Ba3MgAg2 in P4/mmm by r²SCAN+SOC → DOS near E_F (about ±0.2 eV) 1.001 states/eV per atom
Mo2SSe2Te in Cm by HSE06+D3 → calculated E_g 1.4 eV
ScNi2Au in P4/mmm by r²SCAN → unit-cell edge length a 3.921 angstrom, c lattice constant 3.665 angstrom
Sc3ZrGa12 in P4/mmm by r²SCAN+rVV10 → DOS near E_F (about ±0.4 eV) 0.337 states/eV per atom
W5As4 in I4/m by HSE → calculated E_g 0.0 eV
TaPt4 in I4/m, (101) surface plane, film 13.3 angstroms in thickness by r²SCAN+SOC → DOS near E_F (about ±0.2 eV) 0.754 states/eV per atom
rock salt cadmium sulfide in Fm-3m, cadmium-site gadolinium (Gd(Cd)), site fraction 1/16 by PET-OMat-S+D3(BJ) (machine-learned potential) → energy of substitution -3.8 eV
MoRh4 in I4/m, (110) surface plane, film 8.5 angstroms in thickness by rev-vdW-DF2 → DOS near E_F (about ±0.2 eV) 1.266 states/eV per atom
V2ZnHg3Ga2 in Fmmm by r²SCAN → DOS near E_F (about ±0.4 eV) 0.512 states/eV per atom, VRH shear modulus G 49.44 GPa, Hill-averaged Young's modulus 130.1 GPa, mixing enthalpy with respect to P4/mmm VZn2Ga and P4/mmm VHg2Ga 32.06 meV per atom, ν_VRH 0.316, longitudinal wave speed c_L in a polycrystal 4.033 km s⁻¹
Ru4Ir5 in I4/mmm, neutral missing iridium atom (v(Ir)) (next to 6 Ir and 6 Ru), 27-atom simulation cell by HSE → DOS near E_F (about ±0.4 eV) 0.747 states/eV per atom
MgSc3Ru2 in P4/mmm, (110) surface plane, film 9.1 angstroms in thickness by WC (remark: doubtful) → DOS near E_F (about ±0.2 eV) 0.844 states/eV per atom
scheelite-type SrMoO4 in I41/a, H substituting for O, 12.5% H by HSE (remark: doubtful: differences from other cells or methods may come from unequal k-meshes, smearings or other settings) → maximum spin magnetic moment on a single atom 0.467 μB